DFT results

When the gas-phase conversion of Si(CH3)4 to Si(CH3)3(OCH2CH3) via protonolysis by CH3CH2OH with release of CH4 is calculated with transition-state theory with Eckart tunneling on ωB97M-V//ωB97X-D3(BJ) (remark: this method missed its lab check on rates), the log10 per-collision reaction probability (HPL, 100 °C) is -30.7, the log10 per-collision reaction probability (HPL, 200 °C) is -25.4, the log10 per-collision reaction probability (HPL, 300 °C) is -21.8 and the log10 per-collision reaction probability (HPL, 400 °C) is -19.3. We ran transition-state theory with Eckart tunneling on ωB97M-V//ωB97X-D3(BJ) on the gas-phase ligand exchange Hf(N(CH3)2)4 + SiH2I2 → Hf(N(CH3)2)3I + SiH2IN(CH3)2 (remark: not checked against measurements; overstated, as the saddle lies below the reactants) and found that its log10 per-collision reaction probability (HPL, 100 °C) is -5.4, its log10 per-collision reaction probability (HPL, 200 °C) is -5.9, its log10 per-collision reaction probability (HPL, 300 °C) is -6.2 and its log10 per-collision reaction probability (HPL, 400 °C) is -6.4.